Computed values

compound  space group  case  functional  remark  result
tetragonal Au₄CaSrO₈  I4̄  -  revPBE  -  electron band mass 3.09 m_e
GeSiN2O  P21  (100) surface, 19.2 Å film  DFT (LDA)  -  electron affinity (EA) 4.1 eV
hexagonal ordered In₀.₅Ga₀.₅S  P6₃mc  isolated sheet, 2L  DFT (LDA)  doubtful  valence band maximum below the vacuum level 6.6 eV
hexagonal Mo₃TaS₆Te₂  P6̄m2  neutral vacancy on the sulfur sublattice (site 2 of 3), 36-atom host supercell  PBE+D3(BJ)  -  average outward relaxation of the first-neighbor shell around the defect 0.188 angstrom; max. displacement of host atoms 0.449 angstrom
rhombohedral ordered Sn₀.₂Si₀.₈C  R3m  neutral antisite silicon on the tin sublattice, 40-atom cell, μ_i = μ_i(pure element)  MACE-MPA-0 (machine-learned potential)  -  formation enthalpy -2.6 eV
gallium(III) phosphide(110) surface  -  film thickness 21.1 Å  DFT-PBEsol  -  average nearest-neighbor distance 2.344 angstrom; vertical distance between the film's topmost and bottommost nuclei 19.64 angstrom; smallest interatomic separation 2.318 angstrom
monoclinic ReMo₃S₆Se₂  Cm  -  PBE+D3(BJ)  doubtful: it relaxed to a cell whose proportions differ from the given one's by over 8%  DOS near E_F (about ±0.4 eV) 0.254 states/eV per atom
hexagonal lanthanum oxysulphide(112̄0) surface  P3̄m1  film thickness 6.0 Å  HSE06@PBE  -  calculated minimum direct energy gap 3.521 eV
hexagonal vanadium mononitride  P6₃/mmc  oxygen-on-nitrogen substitution, x_O = 12.5%  DFT-r2SCAN  -  lattice parameter along the a axis 2.754 angstrom; cell length c 5.196 angstrom; average distance from the dopant site to its 6 nearest neighbors 2.083 angstrom; volumetric strain based on volume per atom 0.461 %
Ni3Sn2Sb2  C2/m  (001) surface, 15.1 Å film  DFT (LDA)  -  surface energy σ 0.9 J/m²
rhombohedral SnZn₂GeO₆  R3  -  SevenNet-l3i5 (machine-learned potential)  -  G_H 34.99 GPa; Hill-averaged Young's modulus 96.95 GPa; C11 276.5 GPa; C12 131.3 GPa; C13 72.44 GPa; C33 200.1 GPa
monoclinic PtPd₃Ge₂Si₂  Pm  -  DFT-PBEsol  doubtful: it includes the strain energy of another functional's geometry  Pt₂GeSi–Pd₂GeSi mixing energy (Pmc21 endmembers as reference) -11.77 meV per atom